Simulation summary

| Compound | System | Method | Remark | Result |
|---|---|---|---|---|
| silicon dangling bond back-bonded to three N atoms with an H atom added, near the interface of Si3N4 on the polar faces of GaN | depth 1.0 Å in a-Si3N4 from interface 2 with the N face (000-1) of GaN | HSE06 | one site in one model; a lower structure may be missing; a form with H as a separate proton is probably lower; not checked against measurements | passivation reaction energy Er (products minus reactants) using H2 molecules as the reference, with the Fermi level halfway between the GaN band edges -0.23 eV |
| near-interfacial V_O defect with one H atom added, a-SiO2 on a-InGaZnO4, model #2 | at a depth of 0.5 Å in amorphous InGaZnO4 from interface 2 | HSE06 | one site in one model; the defect moves or rebonds away from this site; a lower structure may be missing; the passivant doesn't stay bonded at the defect; includes a wider rearrangement of the stack; not checked against measurements | passivation reaction energy at the midgap Fermi level of amorphous InGaZnO4, chemical potential set by H2 molecules (negative if exothermic) -1.13 eV |